SrSm2O4 in Pnma by r²SCANh (remark: 4f levels left out) => calculated bandgap energy 4.80 eV
NiRb2Se3 in #12 by r²SCAN => calculated bandgap energy 0.37 eV